DFT results

rhombohedral In2AgH7 (space group R-3m) was studied in GGA-PBEsol, where its density of states N(E) averaged over approximately E_F ± 0.2 eV equals 0.206 states/eV per atom.